| Formula | System | Theory | Remark | log10 of the upper limit to the high-pressure-limit rate constant (s⁻¹) at 200 °C | log10 of the upper limit to the high-pressure-limit rate constant (s⁻¹) at 300 °C | log10 of the upper limit to the high-pressure-limit rate constant (s⁻¹) at 400 °C |
|---|---|---|---|---|---|---|
| gas-phase reaction WH6 → WH5 + H | - | a collision-limit estimate on ωB97M(2)//PBE0-D3(BJ) | not checked against measurements | -13.0 | -7.7 | -3.9 |
| gas-phase reaction MgPh2 → MgPh + Ph | - | a collision-limit estimate on PBE0-D3(BJ) | not checked against measurements | -12.5 | -7.0 | -3.1 |
| gas-phase reaction Ag(hfac)(PF3) → Ag(hfac) + PF3 | hfac: hexafluoroacetylacetonato | a collision-limit estimate on ωB97M-V//PBE0-D3(BJ) | not checked against measurements | 8.2 | 9.9 | 11.2 |
| the gas-phase reaction SnH3F → SnH2F + H | - | a collision-limit estimate on ωB97M-V//PBE0-D3(BJ) | not checked against measurements | -17.4 | -11.4 | -7.2 |
| gas-phase reaction Ti(NMe2)3(Me-amd) → Ti(NMe2)2(Me-amd) + NMe2 | Me-amd: N,N'-dimethylacetamidinato | a collision-limit estimate on ωB97M-V//PBE0-D3(BJ) | not checked against measurements | -6.9 | -2.1 | 1.2 |
| the gas-phase reaction Nb(NEtMe)5 → Nb(NEtMe)4 + NEtMe | - | a collision-limit estimate on ωB97M(2)//PBE0-D3(BJ) | not checked against measurements | -3.1 | 1.2 | 4.2 |
| gas-phase reaction GaH3(NMe3) → GaH3 + NMe3 | - | a collision-limit estimate on ωB97M(2)//PBE0-D3(BJ) | not checked against measurements | 5.4 | 7.5 | 8.9 |
| gas-phase reaction Ga(OiPr) → Ga + OiPr | - | a collision-limit estimate on PBE0-D3(BJ) | not checked against measurements | -26.5 | -19.0 | -13.7 |
| the gas-phase reaction [In(OH)3]2 → 2 In(OH)3 | - | a collision-limit estimate on ωB97M(2)//PBE0-D3(BJ) | not checked against measurements | -4.8 | -0.9 | 1.9 |
| gas-phase reaction BH3(AsH3) → BH3 + AsH3 | - | a collision-limit estimate on r2SCAN-D4//PBE0-D3(BJ) | not checked against measurements | 8.5 | 10.0 | 11.0 |
| gas-phase reaction BiF → Bi + F | - | a collision-limit estimate on ωB97M-V//PBE0-D3(BJ) | not checked against measurements; spin-orbit coupling is treated only roughly | -26.7 | -19.3 | -14.2 |
| gas-phase reaction SiMe2 → SiMe + Me | - | a collision-limit estimate on ωB97M(2)//PBE0-D3(BJ) | not checked against measurements | -17.3 | -11.3 | -7.0 |